{"formula": "reaction WH2Cp2* + H* → WH2(Cp)* + CpH* on W(110)", "xc": "harmonic transition-state theory on RPBE//rev-vdW-DF2", "remark": "the saddle is only one stage's, and another may be higher; the barrier may be far too high, as the path may not begin at the reactant's lowest pose; DFT didn't follow the whole path", "log10 of the backward rate constant in s⁻¹ (300 °C, per site at unit coverages)": 1.3}
{"formula": "dissociation of adsorbed CH3 into adsorbed CH2 and adsorbed H on the Si-terminated (011) surface of PtSi (b < a < c setting) precovered with 15.8 Si per nm²", "case": "supercell area of 1.58 nm²", "xc": "harmonic transition-state theory on optB88-vdW//rev-vdW-DF2", "remark": "the same calculation in rev-vdW-DF2 missed its lab check on clean surfaces' barriers; the surface itself rearranges; the layer rearranges into a lower form than its reference; an adsorbed state may be short-lived; the barrier may be too high, as the path starts above the reactants' lowest state; the search may have missed a lower arrangement of the layer", "log10 of the backward rate constant in s⁻¹ (300 °C, per site at unit coverages)": -4.8}
{"formula": "elementary step HI* → H* + I* on the (111) surface of NiSi terminated by both Ni and Si, pre-covered with 6.0 I per nm²", "case": "supercell area of 1.16 nm²", "xc": "harmonic transition-state theory on rev-vdW-DF2", "remark": "this method missed its lab check on clean surfaces' barriers; the surface itself rearranges; the layer rearranges into a higher form than its reference, and a lower one may exist", "log10 of the backward rate constant in s⁻¹ (300 °C, per site at unit coverages)": 4.4}
{"formula": "reaction Rh(EtCp)(cod)* → Rh(cyclo[C(CHCH3)CHCHCHCH])(cod)* + H* on Rh(111)", "case": "cod: 1,5-cyclooctadiene", "xc": "harmonic transition-state theory on optB88-vdW//rev-vdW-DF2", "remark": "the same calculation in rev-vdW-DF2 missed its lab check on barriers; an adsorbate's ring lies on the surface, and has nearly left its metal", "log10 of the backward rate constant in s⁻¹ (300 °C, per site at unit coverages)": -5.9}
{"formula": "Si2H6* → 2SiH3* step on Si-terminated NbSi2(10-12) + 5.2 I/nm²", "case": "supercell area of 1.53 nm²", "xc": "harmonic transition-state theory on optB88-vdW//rev-vdW-DF2", "remark": "the same calculation in rev-vdW-DF2 missed its lab check on clean surfaces' barriers; the layer rearranges into a higher form than its reference, and a lower one may exist; an adsorbed state may be short-lived; no saddle, and the path may rise further", "log10 of the backward rate constant in s⁻¹ (300 °C, per site at unit coverages)": -9.7}
{"formula": "formation of Ni* and cyclo[C(CHCH3)CHCHCHCH]* from Ni(cyclo[C(CHCH3)CHCHCHCH])* on the Ni2Al3(10-11) surface terminated by Al atoms", "xc": "harmonic transition-state theory on rev-vdW-DF2", "remark": "this method missed its lab check on barriers; the surface itself rearranges; a lower minimum than the products' lies just after the saddle", "log10 of the backward rate constant in s⁻¹ (300 °C, per site at unit coverages)": 6.3}
{"formula": "AlH(CH3)2* → Al(CH3)2* + H* on Al/Co-terminated CoAl(110) with 6.6 preadsorbed CH3 per nm²", "case": "supercell area of 0.91 nm²", "xc": "harmonic transition-state theory on rev-vdW-DF2", "remark": "this method missed its lab check on clean surfaces' barriers; the layer rearranges into a higher form than its reference, and a lower one may exist; an adsorbed state may be short-lived", "log10 of the backward rate constant in s⁻¹ (300 °C, per site at unit coverages)": 11.6}
{"formula": "decomposition of adsorbed SiHCl3 to adsorbed SiCl3 and adsorbed H on silicon-terminated TaSi2(10-12) with 7.9 preadsorbed silicon atoms per square nanometer", "case": "supercell area of 1.53 nm²", "xc": "harmonic transition-state theory on RPBE//rev-vdW-DF2", "log10 of the backward rate constant in s⁻¹ (300 °C, per site at unit coverages)": 3.0, "log10 of the reaction probability per collision from the gas (300 °C)": -15.4}
{"formula": "reaction Al(CH3)3* → Al(CH3)2* + CH3* on Al-terminated RuAl(100) precovered with 6.5 CH3 per nm²", "case": "supercell area of 1.07 nm²", "xc": "harmonic transition-state theory on r²SCAN+rVV10//rev-vdW-DF2", "remark": "the same calculation in rev-vdW-DF2 missed its lab check on clean surfaces' barriers; the layer rearranges into a higher form than its reference, and a lower one may exist; an adsorbed state may be short-lived; only an estimate, as no saddle converged", "log10 of the backward rate constant in s⁻¹ (300 °C, per site at unit coverages)": 5.0}
{"formula": "bond-breaking step that turns adsorbed CH2CHNCCH2 into adsorbed CH2CNCCH2 plus hydrogen adatom on Co/Si-terminated CoSi2(110)", "xc": "harmonic transition-state theory on optB88-vdW//rev-vdW-DF2", "remark": "the same calculation in rev-vdW-DF2 missed its lab check on barriers", "log10 of the backward rate constant in s⁻¹ (300 °C, per site at unit coverages)": 7.4, "log10 of the reaction probability per collision from the gas (300 °C)": 0.0}
{"formula": "surface reaction CH3CH2I_ads → C2H5_ads + I_ads on Ru(0001) with 11.8 × 10¹⁴ cm⁻² of preadsorbed F", "case": "supercell area of 1.02 nm²", "xc": "harmonic transition-state theory on rev-vdW-DF2", "remark": "this method missed its lab check on clean surfaces' barriers; the layer rearranges into a higher form than its reference, and a lower one may exist; the barrier may be far too high, as the path may not begin at the reactant's lowest pose; only an estimate, as no saddle converged", "log10 of the backward rate constant in s⁻¹ (300 °C, per site at unit coverages)": -1.0}
{"formula": "reaction AlH(CH3)2* → AlH(CH3)* + CH3* on Al-terminated Al3Ti(110) precovered with 3.6 CH3CH(CH3)O per nm²", "case": "supercell area of 1.4 nm²", "xc": "harmonic transition-state theory on rev-vdW-DF2", "remark": "this method missed its lab check on clean surfaces' barriers; the layer rearranges into a higher form than its reference, and a lower one may exist; only an estimate, as no saddle converged; may be too fast, as any rise to the separated fragments isn't counted", "log10 of the backward rate constant in s⁻¹ (300 °C, per site at unit coverages)": 6.3}